Simulation summary

gaseous FeI
functional: ωB97M-V//PBE0-D3(BJ)
remark: a ground state's spin is unsure
energy of the sextet relative to the quartet: 25.1 kJ/mol